| crystal | symmetry | system | experiment | method | calculated band gap [eV] |
|---|---|---|---|---|---|
| GeSiO4 | F-43m | on the lattice of SnSiO4 | - | SCAN | 2.37 |
| orthorhombic MoNbS8W2 | Pmm2, #25 | (010)-plane biaxial strain: -1% | - | DFT-LDA | 0.00 |
| cubic AsNa3 | Fm-3m, #225 | -1.5% uniaxial strain parallel to [110] | - | r2SCAN meta-GGA | 0.86 |
| rhombohedral Ni3Se2 | - | - | - | r2SCAN+rVV10 | 0.00 |
| B20 MnSi | - | (001)-plane biaxial strain: +0.5% | unstrained MnSi (P213): band gap 0 eV (a metal, no gap) | DFT-LDA | 0.00 |
| Zr3HfO8 | Amm2 | - | - | DFT (PBEsol) | 4.08 |
| trigonal Au2GeInNi2Pd2 | P3m1, #156 | - | - | LAK | 0.00 |
| trigonal HgMgS3Zn | P3m1, #156 | (0001)-plane biaxial strain: -2.4% | - | GW (G0W0@PBE) | 1.58 |